DFT results

Calculations on a sheet of AgBP2S6 with DFT (PBE) yield a mean electron mass of 0.69 m_e.
Calculations on monoclinic tantala [Cm] with DFT (r2SCAN) yield a mean electron mass of 2.32 m_e.